{"compound": "TaO2Cl", "space_group": "Cmcm", "method": "Slack's formula on r²SCAN+rVV10's elastic constants", "lattice thermal conductivity at 300 K by Slack's formula [W/(m K)]": 3.9}
{"compound": "SrLaAlO4", "space_group": "I4mm", "method": "Slack's formula on r²SCAN's elastic constants", "lattice thermal conductivity at 300 K by Slack's formula [W/(m K)]": 20.8, "experimental value": "SrLaAlO4 (I4/mmm): thermal conductivity 6.1 W/(m K) (single crystal, Yb-doped laser crystal)"}
{"compound": "CuSTl", "space_group": "P4/nmm, #129", "method": "Slack's formula on r²SCAN's elastic constants", "lattice thermal conductivity at 300 K by Slack's formula [W/(m K)]": 0.5}
{"compound": "AsCdCs", "space_group": "P63/mmc, #194", "method": "Slack's formula on r²SCAN+rVV10's elastic constants", "lattice thermal conductivity at 300 K by Slack's formula [W/(m K)]": 3.7}
{"compound": "CaSnSr", "space_group": "Pnma, #62", "method": "Slack's formula on r²SCAN's elastic constants", "lattice thermal conductivity at 300 K by Slack's formula [W/(m K)]": 3.8}
{"compound": "O6Sr2TeZn", "space_group": "P21/c, #14", "method": "Slack's formula on r²SCAN's elastic constants", "lattice thermal conductivity at 300 K by Slack's formula [W/(m K)]": 2.8}
{"compound": "AcBi2NiO9Re", "space_group": "P21, #4", "method": "Slack's formula on r²SCAN+U's elastic constants", "lattice thermal conductivity at 300 K by Slack's formula [W/(m K)]": 3.2}
{"compound": "Mg3SiTe", "space_group": "P4/nmm, #129", "method": "Slack's formula on r²SCAN's elastic constants", "lattice thermal conductivity at 300 K by Slack's formula [W/(m K)]": 3.3}
{"compound": "Li7PH4", "space_group": "I4/mmm", "method": "Slack's formula on PBEsol's elastic constants", "lattice thermal conductivity at 300 K by Slack's formula [W/(m K)]": 19.4}
{"compound": "O4OsRb2", "space_group": "P-62m, #189", "method": "Slack's formula on r²SCAN's elastic constants", "lattice thermal conductivity at 300 K by Slack's formula [W/(m K)]": 2.4}
{"compound": "BCa2N5", "space_group": "C2/m, #12", "method": "Slack's formula on r²SCAN's elastic constants", "lattice thermal conductivity at 300 K by Slack's formula [W/(m K)]": 0.7}
{"compound": "S6ScTlZr", "space_group": "C2/m, #12", "method": "Slack's formula on r²SCAN+rVV10's elastic constants", "lattice thermal conductivity at 300 K by Slack's formula [W/(m K)]": 2.3}
{"compound": "MgNb2O9Sr3", "space_group": "P-3m1, #164", "method": "Slack's formula on r²SCAN's elastic constants", "lattice thermal conductivity at 300 K by Slack's formula [W/(m K)]": 14.8}
{"compound": "MgAgAs-type GePtTi", "method": "Slack's formula on r²SCAN's elastic constants", "lattice thermal conductivity at 300 K by Slack's formula [W/(m K)]": 13.2}
{"compound": "GaH4Li", "space_group": "I41/amd, #141", "method": "Slack's formula on r²SCAN's elastic constants", "lattice thermal conductivity at 300 K by Slack's formula [W/(m K)]": 0.8}
{"compound": "AgZnVO4", "space_group": "Pc", "method": "Slack's formula on PBEsol's elastic constants", "lattice thermal conductivity at 300 K by Slack's formula [W/(m K)]": 0.4}
{"compound": "Al3AsO6", "space_group": "R-3", "method": "Slack's formula on r²SCAN+rVV10's elastic constants", "lattice thermal conductivity at 300 K by Slack's formula [W/(m K)]": 2.9}
{"compound": "BiIrSe", "space_group": "Pca21, #29", "method": "Slack's formula on r²SCAN's elastic constants", "lattice thermal conductivity at 300 K by Slack's formula [W/(m K)]": 10.2}
{"compound": "AuO2Rb", "space_group": "Cmcm, #63", "method": "Slack's formula on r²SCAN's elastic constants", "lattice thermal conductivity at 300 K by Slack's formula [W/(m K)]": 0.6}
{"compound": "Cs2BeSiO4", "space_group": "C2", "method": "Slack's formula on r²SCAN+rVV10's elastic constants", "lattice thermal conductivity at 300 K by Slack's formula [W/(m K)]": 0.9}
{"compound": "AlBiMg2O6", "space_group": "R3, #146", "method": "Slack's formula on r²SCAN's elastic constants", "lattice thermal conductivity at 300 K by Slack's formula [W/(m K)]": 18.5}
{"compound": "As2BaMg2", "space_group": "I4/mmm, #139", "method": "Slack's formula on r²SCAN+rVV10's elastic constants", "lattice thermal conductivity at 300 K by Slack's formula [W/(m K)]": 4.9}
{"compound": "H2Mg8O9", "space_group": "C2/m, #12", "method": "Slack's formula on r²SCAN+rVV10's elastic constants", "lattice thermal conductivity at 300 K by Slack's formula [W/(m K)]": 19.3}
{"compound": "F6HeK2Si", "space_group": "Fm-3m, #225", "method": "Slack's formula on r²SCAN+rVV10's elastic constants", "lattice thermal conductivity at 300 K by Slack's formula [W/(m K)]": 1.0}